Cu2CdHfTe4 (P-42m)
functional: r²SCAN
atomic volume: 30.1 Å³ per atom

Na2CuV2F14 (C2)
functional: HSE06+D3
maximum atomic magnetic moment μ_max: 0.81 μB
magnetisation μ0M: 0.00 T
lowest energy among non-FM spin configurations, referenced to FM: -46 meV per magnetic atom